Computed values

As$_{2}$Mg$_{4}$S [P3m1], ordered P3m1 structure with 50% unlike-atom pairs by PW91 -> energy per atom referenced to the P$\bar{6}$m2-ordered phase with 100% unlike pairs 70.60 meV per atom